r2SCAN molecular dynamics gives the recoil ejection of Br from the surface of HBr-modified Si(100) (3.4 HBr nm⁻² added to the bare p(2×2) buckled-dimer surface) (kick along the outward normal to the Br atom, which has 1 Br-Si bond to the surface and is outermost, 1.18 nm² cell at 0 K, one trajectory after a recoil of 5.01 eV) a force pulling the Br back (at 16.19 fs) of 2.23 eV/Å, a force pulling the Br back (at 33.79 fs) of 2.20 eV/Å, a force pulling the Br back (at 53.59 fs) of 1.94 eV/Å, a force pulling the Br back (at 77.79 fs) of 1.47 eV/Å and a force pulling the Br back (at 110.79 fs) of 0.53 eV/Å.